formula	symmetry	method	formation energy [eV/atom]
CoMoF7	P21/c	r²SCAN+U+rVV10	-2.5
BeMg2O3	Cmc2_1, #36	DFT (r2SCAN)	-2.9